Simulation summary

4H-SiC, biaxially strained by -3.6% in the (0001) plane
functional: DFT (PBE)
hole effective mass mh* harmonically averaged over directions: 0.751 m0
lab value: unstrained SiC (4H, P63mc): hole mass = 1 m_e (300 K)

cubic AlGe2TaO6 [Fm-3m, No. 225]
functional: DFT (PBEsol)
formation energy per atom: -2.01 eV/atom

olivine-type Mg2SnS4, -1.2% uniaxial strain parallel to [010]
functional: DFT-LDA
me*: 0.24 m0

cubic ordered CdTe0.75Se0.25 [P-43m, No. 215], biaxially strained by -1.5% in the (111) plane
functional: HSE06@PBE
computed band-gap energy: 1.40 eV

cubic W4GaS8 [F-43m, No. 216], biaxially strained by +1.5% in the (001) plane
functional: DFT (PBE)
remark: doubtful: the average over energy may be far from the value at the Fermi level itself, and can even change the other way
density of states within about 0.4 eV of the Fermi energy: 0.373 states/eV per atom

monoclinic Sn4Hf3GeN8 [Pm, No. 6], biaxially strained by +1% in the (100) plane
functional: PET-OMat-S (machine-learned potential)
strain energy per atom: 1.173 meV atom⁻¹
mean in-plane stress σ∥ (positive = tensile): 1.090 GPa

tetragonal B2PN [P-4m2, No. 115]
functional: DFT-LDA
lowest optical phonon frequency at Γ (imaginary shown as negative): 407.4 cm-1

Sn2Si6C7Ge [P3m1], -2% biaxial strain in the (0001) plane
functional: DFT (PBEsol)
cell length a: 3.192 Å
unit-cell parameter c: 23.65 Å
ρ_calc: 4.476 g/cm^3
mean nearest-neighbour distance: 1.972 Å
shortest Si nearest-neighbour distance: 1.844 Å
distance from silicon to the furthest atom in its first coordination sphere: 1.944 Å